[HSE06 (relaxed in HSE06)] one N atom replacing one O atom in a-InGaZnO4 cooled at a rate of 270 K ps⁻¹, O site, defect-free cell: d(O–Ga) = 1.83 Å, d(O–Zn) = 2.02 Å, d(O–In) = 2.14, 2.21 Å (remark: a learned potential made the glass; not checked against measurements, and a related check on crystals missed; the RPA puts such levels lower in energy; one site in one model): (+/−) transition level below the conduction band = 1.24 eV